Calculated properties

crystal & symmetry & functional & result \\
\hline
ZnPd$_{2}$PtO$_{6}$ & #65 & DFT (r2SCAN) & ⟨q$_{Bader}$⟩(Zn) 1.38 e; ⟨q$_{Bader}$⟩(Pd) 1.45 e; ⟨q$_{Bader}$⟩(Pt) 1.11 e; ⟨q$_{Bader}$⟩(O) -0.90 e \\
Ba$_{3}$Ca$_{2}$Bi$_{4}$ & #12 & r2SCAN+rVV10 & ⟨q$_{Bader}$⟩(Ba) 1.27 e; ⟨q$_{Bader}$⟩(Ca) 1.34 e; ⟨q$_{Bader}$⟩(Bi) -1.62 e \\
C10H12BrNO4 & P-1 & r2SCAN+rVV10 & ⟨q$_{Bader}$⟩(C) 0.21 e; ⟨q$_{Bader}$⟩(H) 0.08 e; ⟨q$_{Bader}$⟩(O) -0.81 e; ⟨q$_{Bader}$⟩(N) 0.37 e; ⟨q$_{Bader}$⟩(Br) -0.15 e \\
Sc$_{3}$TaAl$_{8}$ & #160 & DFT (r2SCAN) & ⟨q$_{Bader}$⟩(Sc) 1.37 e; ⟨q$_{Bader}$⟩(Ta) -0.05 e; ⟨q$_{Bader}$⟩(Al) -0.51 e \\
CuNiS$_{2}$ & #36 & DFT (r2SCAN) & ⟨q$_{Bader}$⟩(Cu) 0.54 e; ⟨q$_{Bader}$⟩(Ni) 0.70 e; ⟨q$_{Bader}$⟩(S) -0.62 e \\
ZrPd6Cu5 & Cmmm & DFT (r2SCAN) & ⟨q$_{Bader}$⟩(Zr) 1.80 e; ⟨q$_{Bader}$⟩(Pd) -0.43 e; ⟨q$_{Bader}$⟩(Cu) 0.16 e \\
KIn3O2F6 & P-3m1 & DFT (r2SCAN) & ⟨q$_{Bader}$⟩(K) 0.92 e; ⟨q$_{Bader}$⟩(In) 2.07 e; ⟨q$_{Bader}$⟩(O) -1.22 e; ⟨q$_{Bader}$⟩(F) -0.78 e \\
NaAgInCl$_{6}$ & #149 & r2SCAN+rVV10 & ⟨q$_{Bader}$⟩(Na) 0.89 e; ⟨q$_{Bader}$⟩(Ag) 0.85 e; ⟨q$_{Bader}$⟩(In) 1.75 e; ⟨q$_{Bader}$⟩(Cl) -0.58 e \\
Zr$_{3}$RhPtAuZn$_{3}$ & #174 & DFT (r2SCAN) & ⟨q$_{Bader}$⟩(Zr) 1.68 e; ⟨q$_{Bader}$⟩(Rh) -1.73 e; ⟨q$_{Bader}$⟩(Pt) -1.87 e; ⟨q$_{Bader}$⟩(Au) -1.31 e; ⟨q$_{Bader}$⟩(Zn) -0.04 e \\
Pd8SbAs2 & C2/m & DFT (r2SCAN) & ⟨q$_{Bader}$⟩(Pd) -0.11 e; ⟨q$_{Bader}$⟩(Sb) 0.52 e; ⟨q$_{Bader}$⟩(As) 0.19 e \\
SrPt$_{2}$CuAl & #119 & DFT (r2SCAN) & ⟨q$_{Bader}$⟩(Sr) 1.42 e; ⟨q$_{Bader}$⟩(Pt) -1.70 e; ⟨q$_{Bader}$⟩(Cu) 0.12 e; ⟨q$_{Bader}$⟩(Al) 1.87 e \\
NaSeO$_{2}$Br & #11 & DFT (r2SCAN) & ⟨q$_{Bader}$⟩(Na) 0.89 e; ⟨q$_{Bader}$⟩(Se) 2.00 e; ⟨q$_{Bader}$⟩(Br) -0.73 e; ⟨q$_{Bader}$⟩(O) -1.08 e \\